tetragonal Ag2MgSiS4 [No. 82] by HSE -> hole Fermi surface complexity factor (HSE06) 2.6, HSE06 hole effective mass along the lightest direction 1.13 m₀, m_h* in the heaviest direction (HSE06) 2.38 m₀, smallest HSE06 direct gap between the top two valence bands near the band edge 0.57 eV, assured p-type complexity factor at the HSE06 level 2.6, assured hole density-of-states effective mass (HSE06) 2.59 m₀
tetragonal MgZn2BeTe4 [No. 82] by HSE -> hole Fermi surface complexity factor (HSE06) 1.0, HSE06 hole effective mass along the lightest direction 0.55 m₀, m_h* in the heaviest direction (HSE06) 0.59 m₀, smallest HSE06 direct gap between the top two valence bands near the band edge 0.04 eV, assured p-type complexity factor at the HSE06 level 1.0, assured hole density-of-states effective mass (HSE06) 0.56 m₀
tetragonal MgGa2Te4 [No. 82] by HSE -> hole Fermi surface complexity factor (HSE06) 2.2, HSE06 hole effective mass along the lightest direction 0.65 m₀, m_h* in the heaviest direction (HSE06) 0.69 m₀, smallest HSE06 direct gap between the top two valence bands near the band edge 0.01 eV, assured p-type complexity factor at the HSE06 level 2.2, assured hole density-of-states effective mass (HSE06) 1.13 m₀